Computed values

When substitutional B on the Si site in 4H-SiC (P63mc) (4H, hex. Si site, net charge -1, 1E+20 defects/cc, excl. free-carrier scattering) is calculated with r2SCAN + T-matrix and Boltzmann transport (remark: this method missed its lab check on dopants that give free carriers; the defect's scattering is probably a little low), the lattice thermal conductivity perpendicular to the c axis at 300 K is 384 W m⁻¹ K⁻¹ and the κL ∥ c at 300 K is 320 W m⁻¹ K⁻¹.
When substitutional Sb on the Al site in wurtzite AlN (defect charge q = 0, n_def = 1 × 10^20 cm^-3, orientation-averaged) is calculated with PBEsol (partly with r2SCAN force constants) + T-matrix and Boltzmann transport (remark: the same calculation in r2SCAN missed its lab check), the LTC at 300 K with a 20 nm boundary MFP is 26.1 W m⁻¹ K⁻¹, the LTC at 300 K with a 100 nm boundary MFP is 49.5 W m⁻¹ K⁻¹ and the LTC at 300 K with a 1000 nm boundary MFP is 68.7 W m⁻¹ K⁻¹.
We ran HSE06 (partly with r2SCAN force constants) + T-matrix and Boltzmann transport on the H interstitial in diamond (C) (neutral charge state, 1 unpaired electron, defect concentration 1 × 10²⁰ cm⁻³) (remark: the same calculation in r2SCAN missed its lab check; leaves out scattering by the defect's spin or reorientation; from a small supercell, whose images affect the defect strongly) and found that its lattice thermal conductivity at 300 K with defect scattering from force-constant changes only (defect mass neglected) is 1400 W m⁻¹ K⁻¹.
When interstitial Li in beta-Si3N4 (P63/m) (charge +1, no free-carrier scattering, 1e20 defects/cm³, averaged over directions) is calculated with r2SCAN + T-matrix and Boltzmann transport (remark: this method missed its lab check on dopants that give free carriers; the defect's scattering is probably a little low; this method makes the pure crystal's conductivity far too high; rough, as an atom is too loosely held to be harmonic), the lattice thermal conductivity at 300 K with defect scattering from force-constant changes only (defect mass neglected) is 180 W m⁻¹ K⁻¹.